{"formula": "ZnGeP₂", "sg": "#160", "xc": "RPA@r²SCAN", "formation energy [eV/atom]": -0.17, "observed": "ZnGeP2 (I-42d): formation enthalpy = -96.7 kJ/mol, or -0.251 eV/atom"}
{"formula": "BaLaNO", "sg": "R3m", "xc": "MACE-MPA-0 (machine-learned potential)", "elastic constant C44 [GPa]": 33.44, "Poisson's ratio (Hill average)": 0.289, "longitudinal speed of sound in a polycrystal [km/s]": 4.706, "transverse speed of sound in a polycrystal [km/s]": 2.565, "elastic Debye temperature [K]": 313.7}
{"formula": "AgZnIn₂", "sg": "#166", "case": "+1.2% equibiaxial strain in (0001)", "xc": "r2SCAN meta-GGA", "density of states within about 0.2 eV of the Fermi level [states/eV per atom]": 0.315, "energy relative to the unstrained cell [meV/atom]": 1.345, "mean in-plane stress, positive in tension [GPa]": 0.779}
{"formula": "Sc3VIr4", "sg": "R-3m", "xc": "rev-vdW-DF2", "magnetic moment [μB/atom]": 0.23}